Simulation summary

ILiO4 [I41/a, tetragonal], 2D sheet, 5 monolayers; PBE+D3(BJ); valence band maximum below the vacuum level 8.59 eV
zinc-blende cadmium sulfide(110) slab, slab thickness = 18.5 Å; HSE06@PBE; valence band maximum below the vacuum level 6.63 eV [experiment: CdS (phase not stated): ionisation energy = 6.7 eV (single crystal, (110) face, 1x1 surface)]
ordered Sb2Se1.5Te1.5 [Cm, monoclinic], 2D sheet, 3 monolayers; DFT-LDA (remark: doubtful); valence band maximum below the vacuum level 4.81 eV
W2S3Se [Pm], sheet, 2 layers; PBE+D3(BJ) (remark: doubtful); valence band maximum below the vacuum level 4.76 eV